AlN, Ca–Mg defect pair (Ca(Al)–Mg(Al)), charge 0, spin 1, about Cs symmetry, nucleus: Al with 4 N at 1.87 to 1.88 Å, 4.86 Å from the atom with the most spin, mean of 2 alike | r2SCAN on HSE06 geometries (remark: the ground state is unsure; the isotropic part lacks core polarization) | isotropic ²⁷Al hyperfine coupling a -13.4 MHz | axial ²⁷Al hyperfine coupling b (A∥ = a + 2b) 0.34 MHz